[hybrid DFT (HSE06)] Ta in P63/mmc, (0001) surface, 9.3 Å film: E_vac − EF = 3.2 eV [experiment: Ta (phase not stated): work function 4.1 eV (value at 0 K)]
[HSEsol] Sb5Se8 in F-43m, (001)-oriented surface, 5.8 Å film: E_vac − EF = 4.8 eV
[hybrid DFT (HSE06)] Ti3Nb2 in I4/mmm, (001)-oriented surface, 21.8 Å film: E_vac − EF = 3.3 eV
[SG4] Be6NiZn in R-3m, (11-20)-oriented surface, 3.7 Å film: E_vac − EF = 4.9 eV
[r2SCAN+rVV10+SOC] HfAg3 in P4/nmm, (100)-oriented surface, 9.6 Å film: E_vac − EF = 3.8 eV
[DFT (r2SCAN)] NiFe, (110)-oriented film, about 10 Å thick ({110} on the underlying cubic axes), with Mo for the outermost Fe (remark: doubtful): E_vac − EF = 4.0 eV
[DFT (r2SCAN)] SrCuGe in I41md, (110)-oriented surface, 4.6 Å film: E_vac − EF = 2.6 eV
[hybrid DFT (HSE06)] Ag2Zn3Ga2 in C2/m, (100)-oriented surface, 17.3 Å film: E_vac − EF = 4.2 eV
[hybrid DFT (HSE06)] Pt7SnSb2 in I4/mmm, (100)-oriented surface, 5.9 Å film: E_vac − EF = 4.7 eV
[r2SCAN+SOC] Hf2ZrTiTe8, neutral hafnium vacancy (V(Hf)) in a sheet, 36-atom cell: E_vac − EF = 5.4 eV
[DFT (LDA)] CrCo3, (0001) film, about 8 Å thick, with Fe for the outermost Co (remark: doubtful): E_vac − EF = 5.5 eV
[DFT (r2SCAN)] In in P4132, (001)-oriented surface, 8.1 Å film: E_vac − EF = 4.0 eV [experiment: In (I4/mmm): work function 4.1 eV]
[DFT (r2SCAN)] HfTiMnRh, (110) film, about 9 Å thick, with Cu for the outermost Mn (remark: doubtful: a missing or small moment may come from starting with too little spin, or none): E_vac − EF = 4.1 eV
[WC] ZrRhCuIn in F-43m, (110) surface, 9.1 Å film: E_vac − EF = 3.7 eV
[hybrid DFT (HSE06)] Ca2YGa6, (10-10)-oriented film, about 13 Å thick ({11-20} on the underlying hexagonal axes), with Sr for the outermost Ca: E_vac − EF = 3.7 eV
[r2SCAN+rVV10] Rb2Ni3S4 in Fmmm, (110)-oriented surface, 7.5 Å film: E_vac − EF = 3.9 eV
[DFT (r2SCAN)] NiCuS4, chlorine incorporated on the sulfur sublattice (Cl(S)) (site 2 of 2) in a sheet, 1 in 24: E_vac − EF = 5.2 eV
[DFT (r2SCAN)] Cr in Pm-3n, (001)-oriented surface, 10.7 Å film: E_vac − EF = 4.9 eV [experiment: Cr (Im-3m): work function 4.37 eV (clean surface)]
[DFT (r2SCAN)] BaCo2Ga5 in Immm, (010)-oriented surface, 17.2 Å film: E_vac − EF = 3.8 eV
[DFT-PBEsol] BaSn2Ge2 in I4/mmm, (100)-oriented surface, 7.4 Å film: E_vac − EF = 3.6 eV
[DFT-PBEsol] TiMnIrZn in F-43m, (110)-oriented surface, 4.2 Å film (remark: doubtful): E_vac − EF = 4.4 eV
[mBEEF] NbNiSn in F-43m, (110)-oriented surface, 12.6 Å film: E_vac − EF = 4.6 eV
[DFT-PBEsol] PdGaO2 in R-3m, (11-20) surface, 7.3 Å film: E_vac − EF = 4.5 eV
[DFT (r2SCAN)] PdPt2Sb2 in R-3m, (10-11)-oriented surface, 10.3 Å film: E_vac − EF = 4.8 eV
[DFT (r2SCAN)] Nb3Rh7 in C2/m, (100)-oriented surface, 20.6 Å film: E_vac − EF = 4.0 eV
[r2SCAN+SOC] LaRhBN in P4/nmm, (001)-oriented surface, 7.5 Å film: E_vac − EF = 1.8 eV
[r2SCAN+rVV10] Ta4CoAl in P4/mcc, (110) surface, 8.8 Å film: E_vac − EF = 4.0 eV
[DFT-PBEsol] VTa2NbC4 in R3m, (11-20)-oriented surface, 4.6 Å film: E_vac − EF = 4.2 eV
[DFT-PBEsol] KVSe2 in P63/mmc, (11-20)-oriented surface, 3.5 Å film (remark: doubtful: the cells may differ in a second way, such as a distortion that only some of them made, so their differences needn't come from the stated change): E_vac − EF = 3.4 eV
[r2SCAN+SOC] La5InSe4 in I4/m, (100)-oriented surface, 9.7 Å film: E_vac − EF = 2.7 eV
[HSE12s] YHfSb in P4/nmm, (100)-oriented surface, 8.5 Å film: E_vac − EF = 3.7 eV
[DFT (r2SCAN)] Mo2GaC in R3m, (11-20) surface, 6.0 Å film: E_vac − EF = 3.9 eV